one HF molecule on free-standing graphene with a 16-atom hole (four rings, fused as in pyrene) whose 10 rim atoms are replaced by O, noncovalently adsorbed; r²SCAN+rVV10; maximum displacement of the membrane atoms: 0.02 angstrom; net magnetic moment: 0.00 μB